{"formula": "gas-phase EI fragmentation H₂CS + e⁻ → [HCS]⁺ + H + 2e⁻", "xc": "B2GP-PLYP-D3(BJ)//ωB97X-D3(BJ)", "remark": "not checked against measurements", "thermochemical threshold energy at 0 K [eV]": 11.38}
{"formula": "aqueous conversion of [NiF(OH)(H2O)4] (octahedral, triplet) to [NiF(OH)(H2O)3] (square pyramidal, triplet)", "case": "H₂O(l) used to balance the equation", "xc": "ωB97M-V/SMD//B3LYP-D4 with no outer waters", "remark": "not checked against measurements", "standard Gibbs energy change at 25 °C [kJ/mol]": 11.5}
{"formula": "Cu₂O(100) with 5.6 bridging OH/nm² (model of native copper oxide)", "case": "reaction Mo(MeCp)(CO)2(NO) → C8H6MoNO3* + H* (by C-H scission; Mo(MeCp)(CO)2(NO) = dicarbonyl(methylcyclopentadienyl)(nitrosyl)molybdenum), cell footprint 1.43 nm², gas pressure set to 10 Pa", "xc": "transition-state theory on rev-vdW-DF2//r2SCAN+rVV10", "remark": "this method missed its lab check on sticking probabilities; a by-product's leaving isn't counted; a lower path may exist; the product can fall back, so it assumes a further step that takes 1 s; with estimated vibrations", "log10 of the net rate per site in s⁻¹, ignoring competing reactions (150 °C)": -14.5, "log10 of the net rate per site in s⁻¹, ignoring competing reactions (250 °C)": -14.5, "log10 of the net rate per site in s⁻¹, ignoring competing reactions (350 °C)": -14.6, "log10 of the net rate per site in s⁻¹, ignoring competing reactions (450 °C)": -14.6}
{"formula": "hafnium disilicide (HfSi₂)", "sg": "No. 63", "case": "Si monovacancy, site symmetry m2m, multiplicity 4, lowest of such forms found", "xc": "PBEsol + dilute-defect thermodynamics", "remark": "the same calculation in r2SCAN missed its lab check on diffusion in compounds", "effective (Arrhenius) formation energy at 300 °C (stoichiometric crystal) [eV]": 0.83, "effective (Arrhenius) formation energy at 300 °C (0.2 at.% excess Hf) [eV]": 0.00, "effective (Arrhenius) formation energy at 300 °C (0.2 at.% excess Si) [eV]": 1.24}